First-principles data

Within r²SCAN, Be on Os's site in OsAl in Pm-3m (remark: not checked against measurements) is found to have a heat of solution of beryllium (references: bulk Be and bulk Os) of 0.70 eV.